Calculated properties

Calculations on gold incorporated on the indium sublattice in cubic In₂O₃ (S6-symmetric In site, neutral) with HSE06 yield a radial distance R of the 4 nearest O atoms from Au of 2.03 angstrom, a spring constant along the Au–O axis for each of the 4 nearest O atoms of 11.0 eV/Å², a 5th to 6th shortest Au–O interatomic distance of 2.60 angstrom and a k_stretch(Au–O) for the 5th–6th nearest O of 1.0 eV/Å².

Calculations on Au on Hf's site in monoclinic HfO2 (space group P21/c) (charge -3, Au relaxed off the site, like an interstitial beside a vacancy) with PBEsol yield a length of each of the 2 shortest Au–O contacts, counting neighbors of Au and of its unrelaxed position of 1.99 angstrom, an Au–O stretching force constant for the 2 nearest O atoms among the neighbors of Au and of its initial site of 15.9 eV/Å², an Au–O distance for the 3rd nearest O atom among the neighbors of Au and of its initial site of 2.59 angstrom, a stretching constant k(Au–O) for the 3rd nearest O among atoms neighboring Au or its starting site of 0.3 eV/Å², an interatomic distance between Au and the 4th nearest of the oxygen atoms neighboring it or its starting position of 2.67 angstrom and a radial force constant for the 4th shortest Au–O contact (counting O atoms neighbouring Au or its unrelaxed site) of 1.7 eV/Å².